Within DFT (r2SCAN), La2O(CN2)2 (space group C2/c) is found to have a highest polar longitudinal frequency of 2120 cm-1.
Within r2SCAN and r2SCAN+rVV10, PbSnTe2 (space group R3m) is found to have a highest polar longitudinal frequency of 143 cm-1.
Within r2SCAN and r2SCAN+rVV10, Al2TeSe4 (space group I4/m) is found to have a highest polar longitudinal frequency of 402 cm-1.
half-Heusler HfPdSn was studied in DFT (r2SCAN), where its highest polar longitudinal frequency equals 206 cm-1.
CaIn2P2 (space group R-3m) was studied in r2SCAN and r2SCAN+rVV10, where its highest polar longitudinal frequency equals 334 cm-1.
cubic SrF2 (space group Fm-3m) was studied in DFT (r2SCAN), where its highest polar longitudinal frequency equals 388 cm-1. In the lab, it shows a zone-centre LO phonon of 384 cm⁻¹ (fluorite, 80 K).
Within r2SCAN and r2SCAN+rVV10, AgBiP2Se6 (space group R-3) is found to have a highest polar longitudinal frequency of 454 cm-1.
Within DFT (r2SCAN), BaNbO2N (space group P4mm) is found to have a highest polar longitudinal frequency of 922 cm-1.
Within r2SCAN and HSE06, YAu2(SO4)4 (space group C2/m) is found to have a highest polar longitudinal frequency of 1285 cm-1.
Zr3Ni4Bi4 (space group I-42m) was studied in DFT (r2SCAN), where its highest polar longitudinal frequency equals 239 cm-1.
CaVP2O7 (space group P-1) was studied in r2SCAN+U and HSE06, where its highest polar longitudinal frequency equals 1240 cm-1.
SrTi4O8 (space group P-1) was studied in r2SCAN+U and HSE06, where its highest polar longitudinal frequency equals 765 cm-1.
BaAgZnF6 (space group C2) was studied in r2SCAN and HSE06, where its highest polar longitudinal frequency equals 476 cm-1.
Within r2SCAN+U and HSE06, Mn3TeO8 (space group P1) is found to have a highest polar longitudinal frequency of 785 cm-1.
Within r2SCAN and r2SCAN+rVV10, Ca6S5 (space group C2/m) is found to have a highest polar longitudinal frequency of 325 cm-1.
SrBr2·6H2O (space group P321) was studied in r2SCAN and r2SCAN+rVV10, where its highest polar longitudinal frequency equals 3666 cm-1.
Within r2SCAN and r2SCAN+rVV10, BaZnCl4 (space group Pnna) is found to have a highest polar longitudinal frequency of 317 cm-1.
Na2Se2 (space group P63/mmc) was studied in r2SCAN and r2SCAN+rVV10, where its highest polar longitudinal frequency equals 222 cm-1.
LiBaP (space group P6_3/mmc) was studied in r2SCAN and r2SCAN+rVV10, where its highest polar longitudinal frequency equals 398 cm-1.
Within r2SCAN and r2SCAN+rVV10, CaLaCuSe3 (space group Cmcm) is found to have a highest polar longitudinal frequency of 233 cm-1.
ZnZrNb2O8 (space group P2) was studied in DFT (r2SCAN), where its highest polar longitudinal frequency equals 840 cm-1.
monoclinic potassium chromium trifluoride was studied in r2SCAN+U and HSE06, where its highest polar longitudinal frequency equals 593 cm-1.
NaCdAsO4 (space group Pnma) was studied in DFT (r2SCAN), where its highest polar longitudinal frequency equals 886 cm-1.
BaAg2GeSe3S (space group P1) was studied in r2SCAN and r2SCAN+rVV10, where its highest polar longitudinal frequency equals 389 cm-1.